We ran r2SCAN+rVV10 on a surface Ru atom (bonded to 9 Ru, and to 2 C of the adsorbate; 0.2 Å above the adsorbate-free surface's top heavy atom) beside reacted tricarbonyl(1,3-cyclohexadiene)ruthenium (split into C8H8O2Ru (on Ru) and CO (on Ru)) on bare Ru(0001) (coverage 0.99 per nm²) (remark: other products may be lower) and found that its length of the shortest ruthenium–ruthenium bond is 2.67 Å, its Ru-Ru bond length (max) is 2.82 Å, its shortest Ru–C bond length to the adsorbate is 2.04 Å and its longest surface–adsorbate Ru–C bond is 2.13 Å.